{"compound": "antiperovskite SnSr3O", "system": "under uniaxial strain of +0.8% in the [001] direction", "method": "r²SCAN", "energy relative to the unstrained cell [meV/atom]": 0.469, "uniaxial stress, positive in tension [GPa]": 0.671}
{"compound": "Na3VS2Se2", "space_group": "Cmm2", "method": "DD-RSH-CAM", "theoretical band gap [eV]": 5.20}
{"compound": "BaNaSb", "space_group": "F-43m", "method": "r²SCAN", "theoretical band gap [eV]": 1.69}
{"compound": "AlCuNiTi", "space_group": "F-43m", "method": "vdW-DF-C09", "formation energy [eV/atom]": -0.50}
{"compound": "AlBP2", "space_group": "Pmn21", "method": "TASK", "theoretical smallest direct gap [eV]": 1.202}
{"compound": "AlSc2Mg", "space_group": "Fm-3m", "method": "rSCAN", "density of states within about 0.2 eV of the Fermi level [states/eV per atom]": 0.598, "mean Fermi velocity [10⁵ m/s]": 3.615}
{"compound": "Hf3Si2", "space_group": "P4/mbm", "system": "-1% biaxial strain in the (001) plane", "method": "PET-OMat-S (machine-learned potential)", "energy relative to the unstrained cell [meV/atom]": 3.221, "mean in-plane stress, positive in tension [GPa]": -2.894}
{"compound": "Al2NP", "space_group": "R3m", "system": "at 5 GPa", "method": "GGA-PBEsol", "lowest optical phonon at the zone centre (negative if imaginary) [cm⁻¹]": 144.0}
{"compound": "GaNbTiHf", "space_group": "Cmm2", "method": "HSE", "density of states within about 0.4 eV of the Fermi level [states/eV per atom]": 0.800}
{"compound": "YInSc2N4", "space_group": "P2/m", "method": "GGA-PBEsol", "bulk modulus [GPa]": 190}
{"compound": "FeTa5", "space_group": "P4/mmm", "system": "+1.2% biaxial strain parallel to (100)", "method": "GGA-PBEsol", "remark": "without LO-TO splitting", "highest zone-center phonon frequency [cm-1]": 225}
{"compound": "MgK2GeSeS3", "space_group": "Cm", "method": "HSE", "remark": "doubtful: it includes the strain energy of another functional's geometry", "energy of mixing from K2MgGeSe4 and K2MgGeS4 in the I-42m structure [meV/atom]": 3.709}
{"compound": "Ag2ZnPbTe4", "space_group": "I-42m", "system": "at 4 GPa", "method": "GGA-PBEsol", "lowest optical phonon at the zone centre (negative if imaginary) [cm⁻¹]": 15.35}
{"compound": "LaCO3F", "space_group": "P-62m", "method": "r²SCAN", "lattice constant a [Å]": 7.255, "lattice constant c [Å]": 4.922, "density [g/cm³]": 4.838, "mean distance to the nearest neighbour [Å]": 1.654, "shortest distance from F to its first shell of neighbours [Å]": 2.373, "longest distance from F to its first shell of neighbours [Å]": 2.646}
{"compound": "ordered Sn0.2Ge0.7Si0.1", "space_group": "Imm2", "method": "SCAN", "theoretical band gap [eV]": 0.00}
{"compound": "V2CGe MAX phase", "system": "at a pressure of 3 GPa", "method": "revTPSS", "volume [Å³/atom]": 11.4}